With PET-MAD, we obtain for Lu6Ni9Zn14 (space group Fm-3m, cubic) (temperature: 800) an average linear CTE (300–800 K, MD with a universal MLIP) of 17.6 ppm/°C and a max-to-min spread Δα of the unit-cell axial expansivities between 300 and 800 K in MD simulations using a universal potential of 0.0 ppm/°C. With PET-OMat, we obtain for KTlFe2O4 (space group R-3, rhombohedral) (temperature: 800) an average linear CTE (300–800 K, MD with a universal MLIP) of 32.3 ppm/°C. Calculations on copper(II) orthovanadate (Cu3V2O8) (space group P-1, triclinic) (temperature: 800) with PET-OMat yield an average linear CTE (300–800 K, MD with a universal MLIP) of 83.4 ppm/°C.